Compound	Space group	System	Method	Remark	Result
zinc-blende aluminum arsenide	-	Sn_Al defect, charge +1	r2SCAN	such values missed their lab check; one k-point can split like atoms by about 0.3 eV	As 3d ΔBE (initial state, defective minus perfect crystal, 4-atom average at 2.6 Å from the defect center) 0.76 eV
zinc-blende gallium arsenide	F-43m, #216	As_Ga-Si_Ga associate, charge +1	r2SCAN	such values missed their lab check; one k-point can split like atoms by about 0.3 eV	As 3d XPS binding energy shift from the pristine host (initial-state approximation, one atom 4.5 Å away from the defect center) 0.24 eV